First-principles data

Compound	Symmetry	Functional	Electron band mass [m_0]
AcGa(PO₄)₂	No. 147	r²SCAN	0.46
BaAg₂CrS₄	No. 23	r²SCAN	2.60